Calculated properties

| formula | symmetry | system | functional | remark | result | measured |
|---|---|---|---|---|---|---|
| Pb2ZrTiO6 | R3m | - | WC | - | calculated widest band gap in the vicinity of the Fermi level 2.619 eV; calculated HOMO-LUMO energy gap ΔEHL 2.619 eV | - |
| SnCdAg2S4 | Pm | neutral point defect Ag_{i}, relative to the pure elements, supercell of 32 atoms | SCAN | doubtful: it includes the strain energy of another functional's geometry | formation energy 0.65 eV | - |
| W3Ti | Fm-3m | neutral point defect Ti_{W} (next to 8 W), W-rich limit, 32-atom supercell | PET-MAD-S 1.6 (machine-learned potential) | - | formation energy 0.83 eV | - |
| Ru6TaHf5 | Immm | (001) surface, film 13.6 angstroms in thickness | r²SCAN | - | calculated band-gap energy 0.00 eV | - |
| BaYBi | I4/mmm | (100) surface, 7.3 Å film | r²SCAN | - | calculated band-gap energy 0.00 eV | - |
| Ga8NiMg2 | Cmmm | point defect Al_{Ga} (site 2 of 3), 1 in every 24 substituted | r²SCAN+SOC | doubtful: it includes the strain energy of another functional's geometry | substitution energy 0.02 eV | - |
| Al2ScN3 | Cm | point defect C_{N} (site 2 of 6), 5.56% C-doped | r²SCAN | - | calculated widest band gap in the vicinity of the Fermi level 2.264 eV; calculated HOMO-LUMO energy gap ΔEHL 0.995 eV | - |
| Ti2ZrHfN4 | R-3m | point defect W_{Hf}, 1 in every 4 substituted | HSE06 | doubtful: it includes the strain energy of another functional's geometry | substitution energy 3.56 eV | - |
| CuZrGeAs | P4/nmm | - | PBEsol | - | density of states within about 0.4 eV of the Fermi energy 0.180 states/eV per atom | - |
| Hg2Ba | Imma | neutral point defect V_{Hg}, Ba-rich limit, 24-atom supercell | PBEsol | - | formation energy 0.28 eV | - |
| Hf2VS4Te2 | - | P substituting for S (next to 1 Hf and 2 V) in a sheet, 1 in 12 | HSE06 | - | net spin magnetisation per cell 4.466 Bohr magnetons; highest spin magnetic moment among all atomic sites 1.711 Bohr magnetons | - |
| CuInS2 | Pna21 | (010) surface, 11.6 Å film | HISS | - | CBM depth below vacuum 4.03 eV | CuInS2 (chalcopyrite, I-42d): electron affinity 4.04 eV |
| ordered Mg0.25Hg0.75Te | Pmn2_1 | neutral point defect V_{Te} (site 2 of 3), calculated in a cell of 32 atoms | mTASK | - | calculated widest band gap in the vicinity of the Fermi level 1.169 eV; calculated HOMO-LUMO energy gap ΔEHL 1.169 eV | - |
| AgYSSe | P2_1 | point defect As_{Se}, 1 in every 8 substituted | r²SCAN-L | doubtful | net spin magnetisation per cell 0.925 Bohr magnetons | - |
| Hg3S2Te | Cc | - | PBEsol | - | lowest optical phonon frequency at Γ (imaginary shown as negative) 22.04 cm-1 | - |
| NiIr7 | Fm-3m | point defect Pt_{Ni}, 1 in every 4 substituted | MACE-MPA-0 (machine-learned potential) | - | substitution energy 0.10 eV | - |